Computed values

formula & symmetry & system & theory & remark & result \\
\hline
AgInSn & #46 & - & HSE06 hybrid DFT & - & DOS near EF (about ±0.4 eV) 0.352 states/eV per atom; mixing enthalpy with respect to I4/mcm AgIn2 and I4/mcm AgSn2 -16.23 meV/atom \\
ordered V5In0.5Ga0.5 & #12 & - & DFT-LDA & - & DOS near EF (about ±0.4 eV) 1.022 states/eV per atom \\
LaRh2Pt3 & #65 & - & HSE06 hybrid DFT & - & DOS near EF (about ±0.4 eV) 0.520 states/eV per atom \\
In5GaN2Bi4 & #5 & - & r²SCAN+SOC & doubtful & DOS near EF (about ±0.4 eV) 0.379 states/eV per atom \\
Zr3Co6Al2In & #71 & - & r2SCAN meta-GGA & - & DOS near EF (about ±0.4 eV) 0.514 states/eV per atom; spin polarization near the Fermi level 33.11 %; frequency of the highest optical mode at Γ in the computed cell 315.4 cm⁻¹; max. atomic spin moment ms 0.821 μB; mixing enthalpy with respect to Fm-3m ZrCo2Al and Fm-3m ZrCo2In 4.441 meV/atom \\
W8Al3C & P422 & - & AM05 & - & DOS near EF (about ±0.4 eV) 0.631 states/eV per atom \\
SrTaP2O8 & #12 & +1% biaxial strain in the (001) plane & DFT (PBEsol) & - & DOS near EF (about ±0.4 eV) 0.414 states/eV per atom; ΔE vs. the undeformed cell 0.719 meV/atom; average in-plane normal stress (+ tensile, − compressive) 0.859 GPa \\
TaMoPd10 & #12 & - & mBEEF & - & DOS near EF (about ±0.4 eV) 0.678 states/eV per atom \\
Al8N5P3 & #156 & on the lattice of Ga8N5P3 & LAK & - & DOS near EF (about ±0.4 eV) 0.021 states/eV per atom \\
HfScAu8Zn2 & P-1 & at 4.5 GPa & HSE12s & - & DOS near EF (about ±0.4 eV) 0.281 states/eV per atom \\
ZnHfSb & #129 & - & HISS & - & DOS near EF (about ±0.4 eV) 0.293 states/eV per atom \\
TiMnPt2 & #139 & - & HSE06 hybrid DFT & - & DOS near EF (about ±0.4 eV) 0.328 states/eV per atom; spin polarization near the Fermi level -16.94 %; max. atomic spin moment ms 4.359 μB \\
PbWO3 & #221 & - & r²SCAN+rVV10 & - & DOS near EF (about ±0.4 eV) 0.403 states/eV per atom \\
Fe6Co4NiPt & C2/m & - & r2SCAN meta-GGA & doubtful: it relaxed to a cell whose proportions differ from the given one's by over 8% & DOS near EF (about ±0.4 eV) 0.743 states/eV per atom; spin polarization near the Fermi level -62.66 %; max. atomic spin moment ms 3.136 μB \\
La2AsBr2 & #12 & - & BEEF-vdW & - & DOS near EF (about ±0.4 eV) 0.461 states/eV per atom \\
W2Ni4Al3Ge3 & #139 & - & r²SCAN+rVV10 & - & DOS near EF (about ±0.4 eV) 0.500 states/eV per atom \\